Computed values

Mg<sub>2</sub>La<sub>3</sub>In (#65) by HISS → computed band gap E<sub>g</sub> 0.00 eV